crystal & case & theory & closest Ag···Ag contact within the cluster [Å] & shortest bond length to surface N [Å] & Q_Bader of the cluster [e] & ms of the cluster (Hirshfeld, net) [μB] & adhesion energy of the cluster to the support, without cluster relaxation energy (positive = attractive) [eV] \\
\hline
supported Ag_3 cluster on NH2- and NH-covered β-Si3N4(10-10) (4.5 and 4.5 per nm², respectively) & lowest flat-lying form & r²SCAN+rVV10 & 2.65 & 2.29 & -0.10 & 0.7 & 2.55 \\